ωB97X-D3(BJ) gives gaseous CF2Br2⁻ (doublet, anion of: dibromodifluoromethane) a minimum stockholder (Hirshfeld) spin population at an individual Br atom of 0.19 and a highest Hirshfeld-partitioned spin population at a single Br center of 0.34.